DFT results

monoclinic HfO2, B interstitial (B(i)), charge +2, spin 1/2, about C1 symmetry, nucleus: O with 1 B at 1.44 Å and 3 Hf at 2.20 to 2.31 Å, 1.44 Å from the atom with the most spin; DD-PBE0 on HSE06 geometries (remark: this charge is never the stable one; the sign means little, as η is near 1); nuclear quadrupole coupling constant of ¹⁷O -3.63 MHz
HNMe2 adsorbed on bare amorphous InGaZnO4, coverage 0.86 per nm², intact; r²SCAN+rVV10 (remark: one small patch, and a learned potential made the glass); d_min(N_ads-Zn_surf) 2.04 Å; shortest N-H···O hydrogen bond length, from adsorbate H to acceptor O 2.04 Å; largest change in carbon-nitrogen bond length on adsorption 0.026 Å; largest change in nitrogen-hydrogen bond length on adsorption 0.017 Å; largest change in carbon-hydrogen bond length on adsorption -0.010 Å